DFT results

SiC (silicon carbide) (F-43m, cubic), Ga on Si's site at the C core of the Lomer edge dislocation, Burgers vector 1/2⟨110⟩, line along ⟨110⟩, glide plane (001), core structure: 5/7 ring, one defect per 12.3 Å of line / r²SCAN (remark: this method missed its lab check in Si; the crystal between the cell's cores is strongly sheared) / defect–dislocation interaction energy at defect charge q = -1, with attraction counted as positive 1.31 eV